Computed values

With r2SCAN+rVV10, we obtain for a gain peak (mostly the umbrella of CH3 bonded to C) in the infrared difference spectrum (after less before, reacting groups only, field normal to the surface, 20 cm-1 line width) of the step Si-H* + Si(nPr)Cl3 → Si-Si(nPr)Cl2* + HCl on hydrogen-terminated silicon (100)-(2×1) with one hydrogen atom at each end of every dimer (1.2 nm² cell) (remark: the product may have lower forms) a harm. freq. of 1393 cm-1.

Calculations on the band of the symmetric Si-F stretch of F bonded to Si (one mode per cell) on F-covered amorphous SiO2 (4.1 F nm⁻²) (1.5 nm² cell) with PBEsol (remark: such values missed their lab check in r2SCAN+rVV10; one small patch, and a learned potential made the glass) yield a harm. freq. of 889 cm-1.